{"formula": "YRh2GaSi", "sg": "P4/nmm", "case": "neutral Si vacancy, 30-atom cell", "xc": "HSE06", "electronic density of states near the Fermi level (within about 0.4 eV) [states/eV per atom]": 0.414}
{"formula": "1T-platinum diselenide", "sg": "P-3m1", "case": "Au at the Pt position, 1 out of 9", "xc": "LDA", "electronic density of states near the Fermi level (within about 0.4 eV) [states/eV per atom]": 0.334}
{"formula": "Ba2 Ga1 Pd4 Zn3", "sg": "P-4m2", "case": "neutral missing Zn atom (4-fold site), supercell of 30 atoms", "xc": "SG4", "electronic density of states near the Fermi level (within about 0.4 eV) [states/eV per atom]": 0.453}
{"formula": "Sc2SnAs", "sg": "R-3m", "case": "Lu substituting for Sc, 1 in 14", "xc": "r2SCAN", "electronic density of states near the Fermi level (within about 0.4 eV) [states/eV per atom]": 0.353}
{"formula": "O8 Ti1 V2 W1", "sg": "Cmmm", "case": "Fe at the vanadium position, 1 out of 4", "xc": "MS0", "electronic density of states near the Fermi level (within about 0.4 eV) [states/eV per atom]": 0.164, "degree of spin polarisation around E_F [%]": 82.22, "total spin magnetic moment of the cell [Bohr magnetons]": 7.003, "maximum site-projected spin moment [Bohr magnetons]": 1.777}
{"formula": "LaNiIn", "sg": "P31m", "case": "Cd substituting for In, 1 in 9", "xc": "mBEEF", "electronic density of states near the Fermi level (within about 0.4 eV) [states/eV per atom]": 0.692}
{"formula": "YbPt2B", "sg": "P6222", "case": "neutral Yb vacancy, 36-atom cell", "xc": "BEEF-vdW", "electronic density of states near the Fermi level (within about 0.4 eV) [states/eV per atom]": 0.382}
{"formula": "C2 Nb1 Ta2 W1", "sg": "P3m1", "case": "neutral native W interstitial, supercell of 24 atoms", "xc": "r²SCAN+rVV10", "electronic density of states near the Fermi level (within about 0.4 eV) [states/eV per atom]": 0.395}
{"formula": "In1 Ti2 W1", "sg": "P4/mmm", "case": "neutral W-on-In antisite defect, supercell of 32 atoms", "xc": "HSE06", "electronic density of states near the Fermi level (within about 0.4 eV) [states/eV per atom]": 0.481}
{"formula": "Ge3 La1 Pt1", "sg": "P2/m", "xc": "OFR2", "electronic density of states near the Fermi level (within about 0.4 eV) [states/eV per atom]": 0.322}
{"formula": "Y4AuAg3", "sg": "P4/mmm", "case": "neutral Y-on-Au antisite, 32-atom cell", "xc": "PBEsol", "electronic density of states near the Fermi level (within about 0.4 eV) [states/eV per atom]": 0.965}
{"formula": "YIrInGa4", "sg": "P4/mmm", "case": "neutral In-on-Ga antisite, 28-atom cell", "xc": "HSE06", "electronic density of states near the Fermi level (within about 0.4 eV) [states/eV per atom]": 0.241}
{"formula": "Ag1 Au5", "sg": "P-6m2", "case": "Ga at the Au position (site 3 of 3), 20% Ga substitution", "xc": "TASK", "electronic density of states near the Fermi level (within about 0.4 eV) [states/eV per atom]": 0.246}
{"formula": "Sb1 Te5", "sg": "P2/m", "case": "Sn at the Sb position, 1 out of 4", "xc": "LDA", "electronic density of states near the Fermi level (within about 0.4 eV) [states/eV per atom]": 0.451}
{"formula": "Al2 N2 Ta1 Ti3", "sg": "P3m1", "xc": "mBEEF", "electronic density of states near the Fermi level (within about 0.4 eV) [states/eV per atom]": 0.404}
{"formula": "La1 Rh6 Se8", "sg": "R-3", "case": "neutral missing Se atom (3-fold site), supercell of 30 atoms", "xc": "r2SCAN", "electronic density of states near the Fermi level (within about 0.4 eV) [states/eV per atom]": 0.486}
{"formula": "Te2 Y6 Zn1", "sg": "P-62m", "xc": "r²SCAN+SOC", "electronic density of states near the Fermi level (within about 0.4 eV) [states/eV per atom]": 1.162}
{"formula": "tetragonal Fe2B", "sg": "I4/mcm", "case": "Ge substituting for Fe, 1 in 16", "xc": "r2SCAN", "electronic density of states near the Fermi level (within about 0.4 eV) [states/eV per atom]": 0.485, "degree of spin polarisation around E_F [%]": -44.27, "total spin magnetic moment of the cell [Bohr magnetons]": 33.06, "maximum site-projected spin moment [Bohr magnetons]": 2.539}
{"formula": "In1 Mg1 Sc6", "sg": "P4/mmm", "case": "Cd at the Sc position (next to 2 In, 2 Mg and 8 Sc), 1 out of 24", "xc": "mBEEF", "electronic density of states near the Fermi level (within about 0.4 eV) [states/eV per atom]": 1.330}
{"formula": "alpha-TiAu", "case": "Cd at the Au position, 1 out of 16", "xc": "r²SCAN+SOC", "electronic density of states near the Fermi level (within about 0.4 eV) [states/eV per atom]": 0.527}
{"formula": "Nb5WC2N4", "sg": "Imm2", "xc": "HSE06", "electronic density of states near the Fermi level (within about 0.4 eV) [states/eV per atom]": 0.268}
{"formula": "Ga1 O8 Pt3", "sg": "R-3m", "case": "neutral Ga-on-Pt antisite defect, supercell of 24 atoms", "xc": "r²SCAN+D3(BJ)", "electronic density of states near the Fermi level (within about 0.4 eV) [states/eV per atom]": 0.651}
{"formula": "Y2Zn6Ge3", "sg": "P-62m", "xc": "PBEsol", "electronic density of states near the Fermi level (within about 0.4 eV) [states/eV per atom]": 0.181, "VRH shear modulus G [GPa]": 55.17, "Hill-averaged Young's modulus [GPa]": 137.5, "second-order elastic constant C11 [GPa]": 163.9, "second-order elastic constant C12 [GPa]": 60.96, "second-order elastic constant C13 [GPa]": 48.93}
{"formula": "Sr2PtCd3Ga4", "sg": "P-4m2", "xc": "vdW-DF", "electronic density of states near the Fermi level (within about 0.4 eV) [states/eV per atom]": 0.423}
{"formula": "B4 Ir4 Y1", "sg": "P42/n", "case": "S at the B position, 1 out of 16", "xc": "r2SCAN", "electronic density of states near the Fermi level (within about 0.4 eV) [states/eV per atom]": 0.296}
{"formula": "Al4 In2 N3 P3", "sg": "P1", "case": "neutral In-on-Al antisite defect (site 1 of 4), supercell of 24 atoms", "xc": "HSE06", "electronic density of states near the Fermi level (within about 0.4 eV) [states/eV per atom]": 0.068}
{"formula": "Si3 Sn1", "sg": "P3m1", "case": "neutral missing Si atom (site 6 of 6), supercell of 32 atoms", "xc": "r²SCAN+SOC", "electronic density of states near the Fermi level (within about 0.4 eV) [states/eV per atom]": 0.175}
{"formula": "Hf4Zr2VSb2", "sg": "Amm2", "xc": "r2SCAN", "electronic density of states near the Fermi level (within about 0.4 eV) [states/eV per atom]": 0.760, "maximum zone-centre vibrational frequency of the computational cell [cm-1]": 276.7, "ΔH_mix relative to Zr6VSb2 (P-62m) and Hf6VSb2 (P-62m) [meV/atom]": 25.35}
{"formula": "La2 P2 Pd1 Pt1", "sg": "P-6m2", "case": "neutral Ar at an interstitial site, supercell of 24 atoms", "xc": "HSE06", "electronic density of states near the Fermi level (within about 0.4 eV) [states/eV per atom]": 0.207}
{"formula": "Ag5 S1 Te2", "sg": "C2/c", "xc": "r2SCAN", "electronic density of states near the Fermi level (within about 0.4 eV) [states/eV per atom]": 0.394}
{"formula": "V2CrCo", "sg": "P4/mmm", "xc": "r2SCAN", "remark": "doubtful: the average over energy may be far from the value at the Fermi level itself, and can even change the other way", "electronic density of states near the Fermi level (within about 0.4 eV) [states/eV per atom]": 0.767}
{"formula": "Au7 Sr2 Zn1", "sg": "P-4m2", "case": "neutral missing Sr atom, supercell of 30 atoms", "xc": "r2SCAN", "electronic density of states near the Fermi level (within about 0.4 eV) [states/eV per atom]": 0.349}